{"formula": "4H-silicon carbide", "case": "point defect Ru_C, 1×10²⁰ cm⁻³ neutral defects on carbon k sites in 4H", "xc": "HSE06 (partly with r2SCAN force constants) + T-matrix and Boltzmann transport", "remark": "the same calculation in r2SCAN missed its lab check; from a small supercell, whose images affect the defect strongly; rough, as it relaxed to another structure than r2SCAN's; that move may be an artifact of one k-point", "average mass-only phonon-defect scattering rate at 2 THz [ns⁻¹]": 0.90, "average mass-only phonon-defect scattering rate at 3 THz [ns⁻¹]": 6.5, "average mass-only phonon-defect scattering rate at 4 THz [ns⁻¹]": 39, "average mass-only phonon-defect scattering rate at 6 THz [ns⁻¹]": 370, "average mass-only phonon-defect scattering rate at 8 THz [ns⁻¹]": 89, "average mass-only phonon-defect scattering rate at 12 THz [ns⁻¹]": 72}
{"formula": "ZnInGaO4 (indium gallium zinc oxide)", "sg": "R3m", "case": "point defect Au_Ga, modeled as ordered, uncharged defects at 1E20/cm³", "xc": "r2SCAN + T-matrix and Boltzmann transport", "remark": "this method missed its lab check; the real, disordered material conducts heat much less well", "average mass-only phonon-defect scattering rate at 1.5 THz [ns⁻¹]": 2.7}